Calculated properties

According to ωB97M-V/SMD//B3LYP-D4 with no outer waters, aqueous [Ru(CH2N5)(CH3N5)(OH)2(H2O)2] (octahedral, doublet, ligand bound by 2 ring N, protonated at ring N; ligand, in any protonation state: 5-aminotetrazolate) has an intrinsic atomic orbital charge on Ru of 1.23 e, an intrinsic atomic orbital charge on the CH2N5 ligand of -0.66 e, an intrinsic atomic orbital charge on the CH3N5 ligand of 0.18 e, a mean intrinsic atomic orbital charge per hydroxide ligand of -0.52 e, a mean intrinsic atomic orbital charge per water ligand of 0.14 e and an intrinsic atomic orbital charge on the most positive H of 0.438 e.